Within HSE06, the calcium magnesium gallium nitride CaMg2Ga2N4 (Cm, monoclinic) is found to have a calculated E_gap of 2.88 eV. As measured, unstrained B2Ti (P6/mmm) has a band gap of 0 eV (a metal, no gap). hexagonal B2Ti (+2.4% biaxial strain in the (10-10) plane) was studied in HSE06, where its calculated E_gap equals 0.00 eV. Within AM05, Cu2AuIn (P4/mmm) is found to have a calculated E_gap of 0.00 eV. Within WC, the Nb-Ru-Mo compound Nb3Ru4Mo (P4/mmm, tetragonal) (on the lattice of Nb3W4Mo) is found to have a calculated E_gap of 0.00 eV.